Computed values

compound  system  method  remark  transition-state Mo–O bond length for the bond being broken [angstrom]  net Bader charge of the adsorbate at the transition state [e]  E_ZPE(TS) − E_ZPE(IS) [eV]
decomposition of surface-bound MoO2Cl2 to surface-bound MoOCl2 and O on Mo(321) with 7.2 coadsorbed CH3 per nm²  surface cell area 1.11 nm²  rev-vdW-DF2  the saddle has no imaginary mode on a rigid slab; the layer rearranges into a higher form than its reference, and a lower one may exist; the search may have missed a lower arrangement of the layer  2.91  -2.40  -0.02